1. Cr2NbO9Sr3 (P-3m1, trigonal): HSE06 hybrid DFT theoretical energy band gap 1.30 eV
2. CuH6IrLi2 (P-3m1, trigonal), 193Ir Mössbauer resonance: r2SCAN meta-GGA quadrupolar splitting for Ir 1.15 mm/s, iridium electric field gradient (Vzz) 7.48 ×10²¹ V/m², η of the EFG at Ir 0.00
3. wurtz-stannite Cu2HgSiSe4 (110)/tetragonal Bi2O2Se (112) junction: r²SCAN+rVV10 with HSE06 band edges (remark: this method missed its lab check) conduction band offset (Cu2HgSiSe4 relative to Bi2O2Se) 0.68 eV
4. AgAuBaGa2 (Imm2, orthorhombic), 197Au Mössbauer resonance: r2SCAN meta-GGA quadrupolar splitting for Au 2.28 mm/s, gold electric field gradient (Vzz) 21.2 ×10²¹ V/m², η of the EFG at Au 0.27
5. AlInN2 (I-42d, tetragonal): r2SCAN meta-GGA polaron-renormalized hole effective mass 1.6 m_e
6. IrMnTi4 (P4/mmm, tetragonal): r²SCAN + SOC local orbital moment on Mn for spin quantisation along the c axis 0.014 μ_B, orbital magnetic moment of manganese with spins along the a axis 0.014 μ_B
7. V2O4(OH) (C2/m): r²SCAN+U shifted to the HSE06 gap theoretical blueshift of the absorption onset from the bandgap 0.12 eV, direct optical absorption coefficient α at λ = 589 nm 9.7 per μm
8. Mn2Pd5Sn (Pbam, orthorhombic): r²SCAN + SOC orbital magnetic moment of manganese with spins along the a axis 0.014 μ_B, local orbital moment on Mn for spin quantisation along the c axis 0.013 μ_B
9. IrO12Sr4Ti3 (P4/m, tetragonal), 193Ir Mössbauer resonance: r2SCAN meta-GGA quadrupolar splitting for Ir -4.68 mm/s, iridium electric field gradient (Vzz) -30.4 ×10²¹ V/m², η of the EFG at Ir 0.00
10. Pd14AuGe (Amm2), 197Au Mössbauer spectrum: r2SCAN meta-GGA quadrupolar splitting for Au 1.48 mm/s, gold electric field gradient (Vzz) 13.9 ×10²¹ V/m², η of the EFG at Au 0.17
11. Ca3Ga2O12Si3 garnet, evaluated at temperature T = 600 K: r2SCAN meta-GGA median mean free path of heat carriers 25 nm, v_median of heat-carrying phonons 4.5 km/s, median τ of heat-carrying phonons 5.5 ps
12. Al2IrNi2PdTi2 (P-4m2, tetragonal): r2SCAN meta-GGA magnitude of the Ir quadrupole coupling constant 17.7 MHz, frequency of the uppermost Ir NQR line 8.98 MHz